Calculated properties

formula  system  functional  quadrupole coupling eQVzz/h of ¹⁴N [MHz]  net spin on the atom (in its Voronoi cell) [electrons]
AlN  (Ge(Al) + Ti(Al)) complex, charge -1, spin 1/2, about Cs symmetry, nucleus: N with 3 Al at 1.86 to 1.88 Å and 1 Ti at 2.06 Å, 2.06 Å from the atom with the most spin, mean of 2 alike  r2SCAN on HSE06 geometries  -0.56  0.026